| Formula | Space group | Functional | Result |
|---|---|---|---|
| AgGaSiSe4 | I-4 | r²SCAN+rVV10 | electron density of states mass 0.24 m_e; effective density of conduction states at 300 K 3e+18 per cm³; distance to the next conduction band 1.04 eV; hole mass 1.6 m_e; hole density of states mass 5.8 m_e; effective density of valence states at 300 K 3.5e+20 per cm³ |
| Sr2Pd2Zn3 | C2/m | r²SCAN | field gradient Vzz (Sr) -6.96 ×10²¹ V/m²; field gradient's asymmetry (Sr) 0.40; quadrupole coupling size (Sr) 51.3 MHz; highest NQR line (Sr) 8.44 MHz; field gradient Vzz (Pd) 10.6 ×10²¹ V/m²; field gradient's asymmetry (Pd) 0.69 |
| Ba2PtAuIn4 | Amm2 | r²SCAN | shear modulus 21.0 GPa; Young's modulus 55.0 GPa; Poisson ratio 0.31; density 8.35 g/cm³; hydrostatic bulk modulus 45.2 GPa; universal anisotropy index 0.82 |
| pyrochlore Eu2Hf2O7 | - | r²SCAN | bulk modulus 170 GPa |
| Cs2InPuCl6 | P21/c | r²SCAN+U | magnetic moment 0.50 μB per atom |
| BaSr3Nb4O12 | P4/mmm | HSE | calculated band gap 0.00 eV |
| VFe8 | I4/mmm | r²SCAN | wavelength (dip in reflectance) 400 nm; reflectance (dip in reflectance) 52 % |
| Ba8Y3Pt4O18 | Pm-3m | r²SCAN | elastic constant (C11) 218 GPa; elastic constant (C12) 50.5 GPa; elastic constant (C44) 30.3 GPa |
| La2IrGa3 | Fmmm | r²SCAN | mean Bader charge (La) 1.52 e; mean Bader charge (Ir) -1.55 e; mean Bader charge (Ga) -0.50 e |
| YbGaAl | P63/mmc | r²SCAN | states at the Fermi level 0.66 per eV per atom |
| La4CO2S | P2/m | r²SCAN | electrons per atom (filled shells, O 2p) 4.8; band centre from the Fermi level (filled shells, O 2p) -4.54 eV; electrons per atom (filled shells, S 3p) 4.4; band centre from the Fermi level (filled shells, S 3p) -4.52 eV |
| SrAgSi | P-6m2 | r²SCAN | states at the Fermi level per eV per atom of its element (Sr 4d) 0.43; states at the Fermi level per eV per atom of its element (Ag 4d) 0.11; states at the Fermi level per eV per atom of its element (Si 3p) 1.06 |